First-principles data

We ran r2SCAN+rVV10 on ThRhPd2 (P4/mmm) and found that its V/N is 17.8 A^3/atom.
When TaWN2 (No. 62) is calculated with r²SCAN, the formation energy from the elements is -0.78 eV per atom.
We ran r²SCAN on Ge3P4 (No. 215) and found that its calculated smallest direct gap is 0.45 eV.
When CsHg3Cd3GeAs3Se12 (R3) is calculated with r2SCAN+rVV10, the formation energy from the elements is -0.45 eV per atom.
We ran r²SCAN on CaPdO3 (No. 63) (temperature: 300) and found that its κph ∥ c (300 K, BTE, r2SCAN) is 20.76 W m-1 K-1.
When Co3TiO8 (No. 14) is calculated with r²SCAN, the formation energy from the elements is -1.62 eV per atom.
When ThFe2P2 (No. 154) is calculated with r²SCAN, the D_calc is 8.51 g/cm3, the ΔE vs. competing phases is 96 meV per atom, the cohesive energy Ec is 5.21 eV per atom and the density of states at the Fermi level is 0.00 per eV per atom.
When Bi2O2ICl2 (No. 2) is calculated with r2SCAN+rVV10, the net magnetic moment μ is 0.00 μB/atom.
We ran r²SCAN on Nb2Ge (No. 64) and found that its shear modulus of elasticity is 58 GPa and its tensile modulus is 158 GPa.
When Pt7AsS13 (No. 10) (temperature: 300) is calculated with r²SCAN, the isotropic average of the lattice thermal conductivity tensor at 300 K without isotopic disorder (phonon Boltzmann equation, r2SCAN meta-GGA) is 46.06 W m-1 K-1, the four-phonon scattering rate of heat-carrying phonons normalized to their total rate at 300 K (Boltzmann equation, r2SCAN functional) is 6.6 % and the MFP below which phonons contribute 50% of κ_lat at 300 K (r²SCAN, BTE) is 182.0 nm.
We ran r2SCAN+D4 on As2Te2Se (R-3m) and found that its D_calc is 5.99 g/cm3 and its ΔE vs. competing phases is 5 meV per atom.
When MoB3As5 (No. 156) is calculated with HSE06, the calculated smallest direct gap is 0.82 eV.